Q: What does hybrid DFT (HSE06) give for orthorhombic AlSn$_4$ [Ccce]?
A: The computed bandgap energy is 0.00 eV.

Task: estimate the HSEsol result for the (100) tetragonal VGeSb surface [P4/nmm] (t$_{film}$ = 7.2 Å).
Answer: computed bandgap energy 0.00 eV

Task: estimate the DFT (r2SCAN) result for orthorhombic Sn$_3$SiSe$_8$ [C222].
Answer: computed bandgap energy 0.35 eV

Task: estimate the rMGGAC result for orthorhombic HfZr$_2$Pt$_3$Al$_3$ [Amm2].
Answer: computed bandgap energy 0.00 eV